With RPBE, we obtain for Al diffusion along the Σ17 (530)[001] symmetric tilt grain boundary in bcc Mo (remark: the same calculation in r2SCAN missed its lab check) an energy of the substitutional Al above the most stable state of Al there of 0.00 eV, an energy of the pair of substitutional Al and a vacancy on Mo sites above the most stable state of Al there of 1.19 eV and an energy of the Al interstitial or interstitialcy above the most stable state of Al there of 1.02 eV.